## Al4AsP2Sb (space group R3m), (11-20) face, 8.0 Å thick
PBEsol results
average nearest-neighbor distance: 2.394 Å
distance between the top and bottom atomic planes of the slab: 7.324 Å
minimum nearest-neighbour distance: 2.329 Å

## CdPbSSe (space group R3m), neutral Se-on-Pb antisite defect, vs. pure elements, 28 atoms/cell
r2SCAN+rVV10 results
defect formation enthalpy ΔHf: 2.02 eV

## monoclinic NaOH (space group P21/m)
PBEsol results
calculated band gap: 2.99 eV

## CGe3 (space group P3m1), (11-20) face, 7.1 Å thick
LDA results
workfunction: 4.57 eV

## monoclinic Ga2S3 (space group Cc), (010) face, 9.6 Å thick
PBEsol results
CBM depth below vacuum: 4.31 eV

## intermetallic SrCa5 (space group C2/m)
r2SCAN results
remark: doubtful: it includes the strain energy of another functional's geometry
E_f: 0.01 eV/atom

## W, (111) face, 10.9 Å thick
PBE results
electronic DOS in a window of about ±0.2 eV centered on the Fermi energy: 0.468 states/eV per atom

## ScAlO3 (scandium aluminum oxide) (space group R3c)
PBE results
hole conductivity effective mass (directional harmonic mean): 1.109 m0
Hill shear modulus: 98.44 GPa
E_VRH: 249.5 GPa
elastic constant C11: 363.2 GPa
elastic constant C12: 163.7 GPa
expt.: ScAlO3 (perovskite, Pnma): shear modulus 140 GPa (isotropic aggregate value)

## ordered Sc0.75Al0.25N (space group R-3m), (11-20) face, 6.3 Å thick
SCAN results
CBM depth below vacuum: 2.34 eV

## ordered Zr0.5Ti0.5O2 (space group Pc)
LDA results
minimum nearest-neighbour distance: 1.823 Å

## Rb3Mn2Cl7 (rubidium manganese chloride) (space group I4/mmm), O incorporated on the Cl sublattice (site 3 of 3), with 7.14% oxygen
TPSS results
remark: doubtful
net magnetic moment of the simulation cell (spin only): 1 μ_B
max. atomic spin moment ms: 4.434 μ_B

## KI (potassium iodide), slab cut parallel to the (001) plane, ≈11-Å-thick layer
PBEsol results
ionization potential: 5.74 eV

## SnSiO4 (space group Cmmm), (010) surface, 9.6 Å film
PBE0@PBE results
calculated direct gap Eg,dir: 4.120 eV

## CN3Ti8 (space group Cmmm), O incorporated on the N sublattice (site 2 of 2), 1 in every 6 substituted
r2SCAN results
electronic DOS in a window of about ±0.4 eV centered on the Fermi energy: 0.470 states/eV per atom

## MoReS4, sheet
PBEsol results
workfunction: 4.50 eV

## Sc2Ge2Se5 (space group P-3m1), sheet, 1 layer
rVV10 results
average nearest-neighbor distance: 2.755 Å
thickness excluding van der Waals radii: 12.98 Å
lattice parameter a: 3.971 Å